Compound	Case	Theory	Remark	Overall reaction energy per atom removed [eV]
non-crystalline HfO₂ with 6.7 F atoms per square nanometre	reaction Hf* + 4 F* + 4 HI(g) → Hf vacancy + HfI4(g) + 4 HF(g) at a top Hf atom (originally bonded to 5 F and 1 O), lateral cell area of 1.19 nm²	ωB97M-V//r²SCAN+rVV10	r2SCAN+rVV10 missed its lab check on which materials etch; one patch of a glass that a learned potential made; the surface is metastable, as it has a lower form	5.85